Computed values

| compound | symmetry | system | functional | average distance from each atom to its closest neighbor [angstrom] | shortest Hf–neighbor distance in the first coordination shell [angstrom] | d_max from Hf to its first coordination shell [angstrom] |
|---|---|---|---|---|---|---|
| HfTiN2 | P4/mmm | +3.6% shear strain between [100] and [001] | r²SCAN | 2.198 | 2.198 | 2.200 |